First-principles data

Calculations on U3Si2C2 (No. 139) with HISS (remark: doubtful: it relaxed to a cell whose proportions differ from the given one's by over 8%) yield a computed band gap E_g of 0.0 eV. With HISS, we obtain for SnCu2SeS2 (No. 12) a computed band gap E_g of 0.0 eV.